First-principles data

a single Ru adatom on Mo(110) with Sb in a quarter of its top layer by r2SCAN+rVV10 (remark: the added element's arrangement is assumed) => closest Mo separation at the diffusion saddle point (lowest-barrier hop) 2.18 Å, height h at the TS of the most favorable hop, above the top atom of the clean surface 1.33 Å, q_Bader at the saddle point of the easiest hop -0.39 e, abs(m_s) of the adatom from Hirshfeld partitioning, saddle point of the lowest-barrier hop 0.00 μ_B
Ru/Mo(2 ML)/Ta(110) (single adatom, pseudomorphic film) by r2SCAN+rVV10 (remark: the added element's arrangement is assumed) => closest Mo separation at the diffusion saddle point (lowest-barrier hop) 2.32 Å, height h at the TS of the most favorable hop, above the top atom of the clean surface 1.73 Å, q_Bader at the saddle point of the easiest hop -0.58 e, abs(m_s) of the adatom from Hirshfeld partitioning, saddle point of the lowest-barrier hop 0.42 μ_B
Co/β-Mo2N(001) (single adatom, clean surface) by rev-vdW-DF2 => adatom–Mo bond length (shortest) at the most stable site 2.46 Å, elevation above the unadsorbed surface's outermost atom at the energetically lowest site 0.94 Å, Bader charge in the ground-state adsorption site -0.36 e, abs(m_s) of the adatom from Hirshfeld partitioning, lowest-energy adsorption site 1.39 μ_B